Relaxed structures from a DFT study of the reaction O-Sn(iPr)(NMe2)2* + H2O → O-Sn(iPr)(NMe2)(OH)* + HNMe2 (co-reactant's ligand exchange; following O-H* + Sn(iPr)(NMe2)3 → O-Sn(iPr)(NMe2)2* + HNMe2; the grafted Sn is bonded to one O and two OH of the surface) on hydroxylated β-Ga2O3(010), with 5.8 terminal OH and 5.8 bridging OH per nm²

They can include metastable forms and reference structures, such as a clean host or a free molecule. Learned potentials proposed many of the starting structures, and made any amorphous part.

A slab (C5Ga48H45NO89Sn), relaxed in r2SCAN+rVV10 with the first 64 atoms held:
189
Lattice="11.595 0 0 -2.9132 11.8541 0 0 0 30" pbc="T T F"
H 0.086 2.013 6
H 5.876 2.017 6.003
H 3.481 5.823 6.08
H 9.279 5.826 6.08
H 0.776 6.104 6.14
H 6.575 6.106 6.142
H 3.143 9.469 6.338
H 8.938 9.467 6.337
O 2.661 6.245 6.366
O 8.458 6.245 6.366
O -0.102 5.953 6.536
O 5.697 5.956 6.538
O 8.56 10.249 6.75
O 2.764 10.25 6.752
O -0.211 1.915 6.909
O 5.583 1.913 6.912
H -0.789 7.461 7.334
H 5.008 7.463 7.335
H 4.661 0.448 7.402
H 10.461 0.448 7.402
H -1.98 11.414 7.382
H 3.818 11.414 7.382
H 4.384 3.201 7.571
H 10.173 3.206 7.567
Ga 0.117 4.928 8.009
Ga 5.914 4.929 8.009
Ga 2.827 6.977 7.999
Ga 8.624 6.977 8
O 1.466 0.061 8.066
O 7.262 0.062 8.067
O -1.32 7.886 8.054
O 4.476 7.888 8.054
O 1.3 11.826 8.138
O 7.098 11.827 8.137
O 1.547 3.789 8.156
O 7.344 3.789 8.156
O 4.306 3.982 8.152
O 10.102 3.982 8.155
O 1.374 8.075 8.206
O 7.172 8.075 8.206
Ga 1.709 9.922 8.244
Ga 7.506 9.922 8.244
Ga 1.116 1.959 8.26
Ga 6.912 1.959 8.261
Ga 2.921 4.041 9.534
Ga 8.717 4.042 9.535
Ga 4.236 1.048 9.644
Ga 10.034 1.049 9.644
O 2.686 2.036 9.598
O 8.483 2.036 9.598
O 0.06 5.902 9.586
O 5.857 5.903 9.587
O 2.857 5.961 9.554
O 8.654 5.961 9.554
Ga -0.03 7.827 9.558
Ga 5.768 7.827 9.558
O 0.17 9.834 9.603
O 5.967 9.835 9.604
Ga -1.381 10.825 9.586
Ga 4.416 10.825 9.586
O 2.834 9.941 9.747
O 8.632 9.941 9.747
O 0.026 1.931 9.768
O 5.823 1.93 9.769
O -1.288 7.877 11.041
O 1.538 3.853 11.132
O 7.341 3.853 11.141
O 4.146 3.981 11.051
O 9.938 3.98 11.073
Ga -0.046 4.84 11.076
Ga 5.764 4.84 11.075
Ga 2.906 6.999 11.073
Ga 8.695 7.006 11.064
O 4.51 7.88 11.055
O 1.333 8.007 11.137
O 7.127 8.011 11.139
O 4.396 11.825 11.145
O 4.277 0.048 11.185
O 10.071 0.045 11.183
Ga 1.324 1.872 11.22
Ga 7.129 1.885 11.213
Ga 1.549 9.99 11.204
Ga 7.347 9.985 11.211
O -1.401 11.818 11.154
Ga 2.965 4.046 12.558
Ga 8.791 4.052 12.628
O 0.037 5.884 12.592
O 5.831 5.889 12.586
O 2.828 5.968 12.6
O 8.613 5.97 12.583
Ga -0.108 7.806 12.557
Ga 5.67 7.808 12.597
O 0.1 9.805 12.636
O 5.896 9.799 12.639
Ga 4.35 1.079 12.715
Ga 10.149 1.066 12.721
O 0.161 1.935 12.739
O 5.964 1.939 12.737
O 2.762 2.057 12.657
O 8.572 2.061 12.657
O 2.717 9.93 12.73
O 8.513 9.946 12.739
Ga -1.471 10.814 12.706
Ga 4.328 10.804 12.682
O 4.264 3.948 14.002
O -1.387 7.887 14.01
O 9.994 4.032 14.125
Ga 0.01 4.863 14.117
Ga 5.846 4.851 14.098
Ga 2.847 6.992 14.131
Ga 8.628 6.99 14.097
O 4.44 7.863 14.096
O 1.271 7.962 14.148
O 7.075 7.974 14.145
O 4.266 0.036 14.232
O 10.072 0.029 14.237
Ga 7.239 1.903 14.214
O 1.594 3.892 14.177
O 7.414 3.905 14.198
Ga 1.443 9.963 14.199
Ga 7.237 9.97 14.217
O 4.374 11.822 14.219
Ga 1.403 1.901 14.26
O -1.427 11.832 14.26
Ga 3.171 4.015 15.498
Ga -0.254 7.87 15.508
O 8.575 2.128 15.637
O 2.791 5.87 15.626
O 5.775 5.886 15.58
O 0.106 5.988 15.596
Ga 5.667 7.847 15.613
O 0.063 9.72 15.582
O 5.835 9.729 15.599
O 0.059 1.931 15.669
O 5.901 1.923 15.691
O 2.818 2.177 15.653
O 8.709 5.997 15.666
O 2.732 9.871 15.726
O 8.541 9.889 15.731
Ga 4.246 1.037 15.784
Ga 10.025 1.029 15.792
Ga 8.83 4.026 15.754
Ga -1.404 10.801 15.795
Ga 4.372 10.791 15.752
H -0.126 2.793 16.12
H -0.313 5.474 16.327
H 3.294 6.374 16.328
H 9.312 6.485 16.286
H 6.468 1.514 16.378
H 2.18 10.262 16.435
H 8.003 10.262 16.465
O 10.491 4.003 16.771
O 4.323 7.361 17.005
H 7.778 7.487 17.04
O 4.251 4.179 17.112
O -1.279 7.604 17.054
O 10.19 0.028 17.296
O 4.408 0.068 17.312
O 6.844 7.538 17.273
O 4.341 11.77 17.291
H -1.567 8.421 17.476
O -1.241 11.489 17.455
N 7.64 4.341 17.646
Sn 5.875 5.656 17.565
H 4.077 8.038 17.641
H 0.878 0.118 17.713
H 4.148 3.429 17.707
H 10.409 3.857 17.715
H 0.595 11.746 17.651
H 3.465 11.702 17.701
H 6.4 11.701 17.666
H 6.346 2.666 17.843
H 8.041 2.312 18.152
H 9.04 5.882 18.193
C 7.256 3.06 18.286
C 8.506 5.041 18.631
H 9.238 4.347 19.059
H 4.035 6.053 19.316
H 7.082 3.191 19.357
H 7.921 5.408 19.484
H 5.549 8.055 19.548
C 5.086 5.916 19.589
H 4.814 3.802 20.106
C 5.616 7.198 20.218
C 5.188 4.732 20.538
H 6.665 7.102 20.505
H 6.213 4.56 20.871
H 5.049 7.425 21.128
H 4.593 4.934 21.436

A slab (C5Ga48H45NO89Sn), relaxed in r2SCAN+rVV10 with the first 64 atoms held:
189
Lattice="11.595 0 0 -2.9132 11.8541 0 0 0 30" pbc="T T F"
H 0.086 2.013 6
H 5.876 2.017 6.003
H 3.481 5.823 6.08
H 9.279 5.826 6.08
H 0.776 6.104 6.14
H 6.575 6.106 6.142
H 3.143 9.469 6.338
H 8.938 9.467 6.337
O 2.661 6.245 6.366
O 8.458 6.245 6.366
O -0.102 5.953 6.536
O 5.697 5.956 6.538
O 8.56 10.249 6.75
O 2.764 10.25 6.752
O -0.211 1.915 6.909
O 5.583 1.913 6.912
H -0.789 7.461 7.334
H 5.008 7.463 7.335
H 4.661 0.448 7.402
H 10.461 0.448 7.402
H -1.98 11.414 7.382
H 3.818 11.414 7.382
H 4.384 3.201 7.571
H 10.173 3.206 7.567
Ga 0.117 4.928 8.009
Ga 5.914 4.929 8.009
Ga 2.827 6.977 7.999
Ga 8.624 6.977 8
O 1.466 0.061 8.066
O 7.262 0.062 8.067
O -1.32 7.886 8.054
O 4.476 7.888 8.054
O 1.3 11.826 8.138
O 7.098 11.827 8.137
O 1.547 3.789 8.156
O 7.344 3.789 8.156
O 4.306 3.982 8.152
O 10.102 3.982 8.155
O 1.374 8.075 8.206
O 7.172 8.075 8.206
Ga 1.709 9.922 8.244
Ga 7.506 9.922 8.244
Ga 1.116 1.959 8.26
Ga 6.912 1.959 8.261
Ga 2.921 4.041 9.534
Ga 8.717 4.042 9.535
Ga 4.236 1.048 9.644
Ga 10.034 1.049 9.644
O 2.686 2.036 9.598
O 8.483 2.036 9.598
O 0.06 5.902 9.586
O 5.857 5.903 9.587
O 2.857 5.961 9.554
O 8.654 5.961 9.554
Ga -0.03 7.827 9.558
Ga 5.768 7.827 9.558
O 0.17 9.834 9.603
O 5.967 9.835 9.604
Ga -1.381 10.825 9.586
Ga 4.416 10.825 9.586
O 2.834 9.941 9.747
O 8.632 9.941 9.747
O 0.026 1.931 9.768
O 5.823 1.93 9.769
O 4.149 3.994 11.048
O -1.284 7.877 11.043
O 1.542 3.855 11.125
O 7.333 3.863 11.138
O 9.934 3.983 11.072
Ga -0.046 4.836 11.072
Ga 5.763 4.86 11.095
Ga 2.905 6.985 11.09
Ga 8.695 7.013 11.06
O 4.505 7.878 11.062
O 1.336 7.996 11.138
O 7.123 8.013 11.139
O 4.396 11.827 11.142
O 4.281 0.039 11.182
O 10.067 0.044 11.181
Ga 1.332 1.871 11.213
Ga 7.123 1.889 11.215
Ga 1.555 9.983 11.206
Ga 7.346 9.986 11.203
O -1.397 11.813 11.152
O 2.767 2.047 12.636
O 8.559 2.072 12.645
Ga 2.97 4.042 12.553
Ga 8.769 4.065 12.616
O 0.047 5.874 12.591
O 5.828 5.916 12.611
O 2.85 5.97 12.632
O 8.614 5.987 12.583
Ga -0.094 7.791 12.556
Ga 5.66 7.824 12.597
O 0.117 9.786 12.636
O 5.893 9.799 12.641
Ga 4.345 1.063 12.72
Ga 10.137 1.088 12.703
O 0.157 1.94 12.724
O 5.957 1.924 12.74
O 2.733 9.907 12.727
O 8.519 9.939 12.724
Ga -1.456 10.795 12.694
Ga 4.325 10.814 12.68
O 4.287 3.944 13.979
O -1.348 7.889 14.017
O 1.596 3.863 14.144
O 9.974 4.045 14.113
Ga 0.012 4.839 14.111
Ga 8.668 7.004 14.099
O 4.281 0 14.226
O 10.083 0.061 14.221
Ga 1.388 1.88 14.237
Ga 7.215 1.917 14.218
O 7.38 3.924 14.161
Ga 5.831 4.911 14.154
Ga 2.875 6.94 14.205
O 1.307 7.927 14.182
O 4.454 7.858 14.167
O 7.106 7.991 14.151
Ga 1.471 9.929 14.204
Ga 7.256 10.012 14.195
O -1.43 11.817 14.242
O 4.364 11.833 14.213
Ga 3.179 3.933 15.466
Ga -0.212 7.835 15.523
O 2.799 2.103 15.592
O 8.55 2.132 15.605
O 0.102 5.93 15.606
Ga 5.782 7.86 15.568
O 0.086 9.704 15.57
O 5.86 9.768 15.564
O 0.038 1.971 15.663
Ga 8.778 4.058 15.705
O 2.821 5.775 15.659
O 5.749 5.95 15.659
O 8.674 6.046 15.67
O 2.772 9.843 15.735
O 8.541 9.92 15.71
Ga 4.385 10.807 15.744
Ga 4.203 0.948 15.804
Ga 10.007 1.066 15.777
O 5.866 1.877 15.755
Ga -1.382 10.777 15.775
H -0.104 2.797 16.174
H -0.384 5.439 16.316
H 9.261 6.503 16.324
H 6.445 1.419 16.416
H 2.213 10.23 16.446
H 8.013 10.362 16.417
H 5.113 3.159 16.616
H 3.091 6.079 16.617
O 10.338 4.043 16.842
O 4.461 3.828 16.927
O 7.401 4.235 17.116
O -1.182 7.586 17.081
O 7.24 0.005 17.247
O 10.185 0.018 17.253
O 1.496 11.797 17.298
O -1.234 11.474 17.433
H -1.442 8.404 17.514
H 7.395 3.408 17.61
H 8.06 7.337 17.648
N 5.971 7.689 17.576
H 0.906 0.142 17.676
Sn 5.586 5.477 17.655
H 0.607 11.64 17.669
H 3.497 11.686 17.719
H 6.4 11.763 17.66
H 10.117 4.091 17.776
H 4.023 8.499 17.835
O 3.616 6.173 17.964
H 7.585 9.013 17.979
C 7.31 7.964 18.122
H 5.371 9.612 18.191
C 5.018 8.579 18.268
H 3.101 5.522 18.451
H 6.067 2.717 19.162
H 7.321 7.765 19.201
H 4.938 8.32 19.326
C 6.037 4.855 19.698
H 4.525 3.285 19.773
H 7.127 4.925 19.76
C 5.607 3.401 19.879
H 4.316 5.807 20.637
C 5.401 5.756 20.746
H 5.784 6.776 20.704
H 5.879 3.053 20.882
H 5.611 5.369 21.749

A slab (C5Ga48H45NO89Sn), relaxed in r2SCAN+rVV10 with the first 64 atoms held:
189
Lattice="11.595 0 0 -2.9132 11.8541 0 0 0 30" pbc="T T F"
H 0.086 2.013 6
H 5.876 2.017 6.003
H 3.481 5.823 6.08
H 9.279 5.826 6.08
H 0.776 6.104 6.14
H 6.575 6.106 6.142
H 3.143 9.469 6.338
H 8.938 9.467 6.337
O 2.661 6.245 6.366
O 8.458 6.245 6.366
O -0.102 5.953 6.536
O 5.697 5.956 6.538
O 8.56 10.249 6.75
O 2.764 10.25 6.752
O -0.211 1.915 6.909
O 5.583 1.913 6.912
H -0.789 7.461 7.334
H 5.008 7.463 7.335
H 4.661 0.448 7.402
H 10.461 0.448 7.402
H -1.98 11.414 7.382
H 3.818 11.414 7.382
H 4.384 3.201 7.571
H 10.173 3.206 7.567
Ga 0.117 4.928 8.009
Ga 5.914 4.929 8.009
Ga 2.827 6.977 7.999
Ga 8.624 6.977 8
O 1.466 0.061 8.066
O 7.262 0.062 8.067
O -1.32 7.886 8.054
O 4.476 7.888 8.054
O 1.3 11.826 8.138
O 7.098 11.827 8.137
O 1.547 3.789 8.156
O 7.344 3.789 8.156
O 4.306 3.982 8.152
O 10.102 3.982 8.155
O 1.374 8.075 8.206
O 7.172 8.075 8.206
Ga 1.709 9.922 8.244
Ga 7.506 9.922 8.244
Ga 1.116 1.959 8.26
Ga 6.912 1.959 8.261
Ga 2.921 4.041 9.534
Ga 8.717 4.042 9.535
Ga 4.236 1.048 9.644
Ga 10.034 1.049 9.644
O 2.686 2.036 9.598
O 8.483 2.036 9.598
O 0.06 5.902 9.586
O 5.857 5.903 9.587
O 2.857 5.961 9.554
O 8.654 5.961 9.554
Ga -0.03 7.827 9.558
Ga 5.768 7.827 9.558
O 0.17 9.834 9.603
O 5.967 9.835 9.604
Ga -1.381 10.825 9.586
Ga 4.416 10.825 9.586
O 2.834 9.941 9.747
O 8.632 9.941 9.747
O 0.026 1.931 9.768
O 5.823 1.93 9.769
O 4.152 3.984 11.049
O 4.506 7.888 11.04
O 1.541 3.852 11.129
O 7.335 3.856 11.138
O 9.945 3.985 11.057
Ga -0.037 4.846 11.082
Ga 5.76 4.855 11.097
Ga 2.903 7.005 11.066
Ga 8.695 7.008 11.065
O -1.286 7.875 11.054
O 1.333 8.007 11.148
O 7.125 8.017 11.127
O -1.398 11.82 11.147
O 4.276 0.038 11.185
O 10.068 0.049 11.185
Ga 1.329 1.878 11.209
Ga 7.121 1.88 11.224
Ga 1.552 9.982 11.211
Ga 7.342 9.993 11.201
O 4.393 11.821 11.153
O 2.776 2.052 12.635
Ga 2.991 4.043 12.569
Ga 8.765 4.057 12.571
O 0.056 5.891 12.601
O 5.841 5.909 12.602
O 2.824 5.961 12.581
O 8.627 5.975 12.585
Ga -0.122 7.8 12.587
Ga 5.679 7.819 12.559
O 0.102 9.779 12.642
O 5.885 9.818 12.645
Ga 4.352 1.057 12.727
Ga 10.132 1.076 12.718
O 0.153 1.937 12.733
O 5.966 1.909 12.747
O 8.562 2.074 12.661
O 8.516 9.939 12.716
Ga -1.464 10.799 12.685
Ga 4.316 10.825 12.706
O 2.715 9.932 12.752
O 4.292 4.011 14.011
O 10.047 4.024 14.032
O 4.395 7.859 14.032
O 1.635 3.893 14.145
Ga 0.07 4.864 14.126
Ga 2.827 6.936 14.125
Ga 8.626 6.988 14.122
O -1.372 7.842 14.081
O 7.079 7.996 14.094
O 4.304 0.022 14.246
O 10.071 0.043 14.246
Ga 1.417 1.883 14.2
O 7.369 3.902 14.197
Ga 5.835 4.979 14.204
O 1.282 7.936 14.224
Ga 1.443 9.957 14.22
Ga 7.256 9.972 14.194
O -1.431 11.812 14.221
Ga 7.187 1.929 14.272
O 4.373 11.846 14.26
Ga 3.211 3.928 15.532
Ga 8.936 4.04 15.538
Ga 5.593 7.824 15.498
O 0.068 9.736 15.545
O 2.776 2.092 15.56
O 8.613 2.17 15.627
O 2.813 5.82 15.645
O 8.456 5.932 15.642
Ga -0.245 7.849 15.6
O 5.87 9.684 15.609
O 5.841 1.926 15.727
O 0.105 2.002 15.718
O 0.005 5.901 15.656
O 5.935 6.029 15.705
O 8.558 9.862 15.685
Ga 4.214 1.003 15.819
Ga 10.065 1.068 15.789
H 7.449 5.983 15.841
O 2.768 9.942 15.809
Ga -1.4 10.78 15.77
Ga 4.456 10.836 15.788
H 5.677 2.743 16.251
H -0.542 5.408 16.333
H 3.318 6.29 16.334
H 0.673 1.638 16.428
H 8.018 10.187 16.43
H 3.415 8.622 16.521
H 2.212 10.446 16.478
O 4.043 7.897 16.806
O 4.327 3.743 16.985
O 9.98 4.345 17.051
O 10.244 0.092 17.308
O -0.861 7.934 17.314
O -1.407 11.806 17.271
O 1.47 11.762 17.259
H 10.432 3.554 17.36
O 4.619 11.554 17.445
H 4.471 4.525 17.534
H 6.905 0.422 17.572
H -1.209 7.081 17.595
H 0.589 11.613 17.64
H 6.424 11.816 17.646
H -2.263 11.723 17.718
H 8.177 6.32 18.069
H 8.423 8.704 18.129
H 6.594 5.567 18.272
N 6.603 7.679 18.256
H 1.628 8.583 18.395
H 7.011 9.748 18.398
C 7.223 6.393 18.598
C 7.468 8.792 18.661
Sn 4.633 7.837 18.752
O 4.169 5.929 19.025
H 3.502 10.175 18.998
H 3.267 5.773 19.322
C 1.876 8.815 19.434
C 3.302 9.309 19.638
H 7.42 6.291 19.673
H 7.692 8.79 19.737
H 1.182 9.602 19.743
H 1.654 7.932 20.04
C 3.631 9.629 21.086
H 4.642 10.022 21.205
H 2.936 10.392 21.449
H 3.522 8.757 21.735
